DFT results

crystal  symmetry  system  functional  result
Mg<sub>3</sub>Cd  #225  lattice parameters set to Mg<sub>3</sub>Nd values  HSE06  lowest optical phonon at the zone centre (negative if imaginary) 64.16 cm⁻¹
Ca<sub>2</sub>RuZn<sub>3</sub>  #166  -  PBEsol  lowest optical phonon at the zone centre (negative if imaginary) 117.2 cm⁻¹; resistivity from phonons at 300 K (in the basal plane) 43.85 μΩ cm; resistivity from phonons at 300 K (along c) 30.44 μΩ cm; electron-phonon coupling constant λ 0.375; electrons' mean free path at 300 K 6.093 nm
GaAlP2  P-4m2  -  PBEsol  lowest optical phonon at the zone centre (negative if imaginary) 90.24 cm⁻¹; mean lattice thermal conductivity at 300 K 40.60 W/(m K); lattice thermal conductivity across the c axis at 300 K 45.17 W/(m K); lattice thermal conductivity along the c axis at 300 K 31.45 W/(m K); mean lattice thermal conductivity at 300 K with a single isotope of each element 41.70 W/(m K)
1T-titanium disulfide  #164  shear strain of +3.6% between the [1-100] and [11-20] directions  HSE06+D3(BJ)  lowest optical phonon at the zone centre (negative if imaginary) 139.6 cm⁻¹
TaMnFeSn  #216  -  HSE06  lowest optical phonon at the zone centre (negative if imaginary) 166.4 cm⁻¹
InAl3AsSb3  P3m1  -  PET-MAD-S 1.6 (machine-learned potential)  lowest optical phonon at the zone centre (negative if imaginary) 32.80 cm⁻¹
Ca2InCuP2  P-6m2  -  PET-MAD-S 1.6 (machine-learned potential)  lowest optical phonon at the zone centre (negative if imaginary) -129.1 cm⁻¹
YAg2Si2  I4/mmm  -  PBEsol  lowest optical phonon at the zone centre (negative if imaginary) 96.10 cm⁻¹
Pb<sub>2</sub>TiF<sub>8</sub>  #12  -  LDA  lowest optical phonon at the zone centre (negative if imaginary) 64.44 cm⁻¹
ScSbSe  #139  -  PET-OMat-S (machine-learned potential)  lowest optical phonon at the zone centre (negative if imaginary) 48.08 cm⁻¹
Mg<sub>2</sub>HfZrRh<sub>4</sub>  #123  -  PET-MAD-S 1.6 (machine-learned potential)  lowest optical phonon at the zone centre (negative if imaginary) 122.0 cm⁻¹
Pb4MgS5  R-3m  at 2 GPa  HSE06  lowest optical phonon at the zone centre (negative if imaginary) 35.14 cm⁻¹